Simulation summary

monoclinic K3CeU2Se6 (C2/m) by r2SCAN+rVV10 => electrons per atom (filled shells, K 3p) 6.0, band centre from the valence band top (filled shells, K 3p) -14.89 eV, electrons per atom (filled shells, Ce 5d) 1.7, electrons per atom (filled shells, Ce 4f) 1.3, band centre from the valence band top (filled shells, Ce 4f) -0.49 eV, electrons per atom (filled shells, U 6d) 2.0